Simulation summary

| formula | space group | theory | net magnetic moment μ [μB/atom] |
|---|---|---|---|
| LaAuS₂ | Pbcm | r2SCAN | 0.00 |
| L21 Ni₂HfAl | - | PBEsol | 0.00 |
| TiMnSb | P4/nmm | r2SCAN | 0.00 |
| Mg₂Ag₆In | P4₂/mnm | r2SCAN | 0.00 |